Task: estimate the r2SCAN+rVV10 result for the AcNaTeSe (10-14) surface (R3m, #160).
Answer: surface energy per unit area 0.5 J m⁻²

Q: What does DFT (r2SCAN) give for Sn7Ir5 (I4mm, #107)?
A: The crystallographic density Dx is 12.44 g cm⁻³, the energy relative to competing phases is 3 meV/atom, the E_coh per atom is 5.14 eV per atom and the total density of states (TDOS) at EF is 0.35 per eV per atom.

Task: estimate the the study of doping limits (r2SCAN+rVV10, against HSE06's band edges) result for Mo3HgTe6 (R3m, #160).
Answer: n-type dopability limit below the conduction-band minimum (CBM) -0.59 eV

Q: What does DFT (r2SCAN) give for the GaNi2Si3 (011) surface (C2221, #20) (treated as non-magnetic)?
A: The surface energy per unit area is 1.5 J m⁻².

Task: estimate the DFT (r2SCAN) result for Ti4GdC2O4 (Cmc21, #36).
Answer: bulk elastic modulus 211 GPa

Task: estimate the r2SCANh result for K15N16O16ClF32 (P1).
Answer: calculated Eg 3.7 eV

Task: estimate the RPBE result for the (001) surface of Mn2RuAg (P4/mmm) (slab: large).
Answer: E_ads of OH (RPBE) -0.66 eV, E_ads of N2 (RPBE) -0.03 eV and ΔE_OH* − ΔE_N2* calculated with RPBE -0.62 eV

Task: estimate the DFT (r2SCAN) result for Mo3Dy2O12 (P-421m, #113).
Answer: bulk elastic modulus 68 GPa

Task: estimate the r2SCAN+rVV10 result for Na6SrTh6F30 (R-3).
Answer: heat of formation -4.0 eV per atom

Task: estimate the DFT (r2SCAN) result for RhRuLaH2 (C2/c, #15) (remark: the magnetic order is undecided).
Answer: maximum local magnetic moment 0.20 μ_B, magnetic polarization J 0.05 T, magnitude of the spin polarization at the Fermi level 9 % and lowest energy among non-FM spin configurations, referenced to FM 2 meV per magnetic atom

Task: estimate the DFT (r2SCAN) result for the (100) surface of TlReO3 (Cmcm).
Answer: work function Φ 3.2 eV

Q: What does DFT (r2SCAN) give for CuMnSe2 (I-42d)?
A: The average volume per atom is 22 Å³ per atom.

Task: estimate the DFT (r2SCAN) result for In6Pt6Ni4Zr10Sb3Te (P1, #1).
Answer: modulus of elasticity 149 GPa

Q: What does hybrid DFT (HSE06) give for Hf2TaO2N3 (Cmcm)?
A: The net spin moment is 0.0 μ_B/atom.

Q: What does DFT (r2SCAN) give for Zn4Ag3 (P63/m, #176)?
A: The heat of formation is 0.0 eV per atom.

Task: estimate the DFT (r2SCAN) result for Pt3NiW2 (Pmma, #51).
Answer: average volume per atom 14 Å³ per atom